First-principles data

compound & symmetry & functional & calculated largest E$_g$ near the Fermi energy [eV] & calculated E$_{LUMO}$ − E$_{HOMO}$ [eV] \\
\hline
YSc$_4$Al$_2$N$_7$ & No. 12 & GGA-PBEsol & 0.275 & 0.275 \\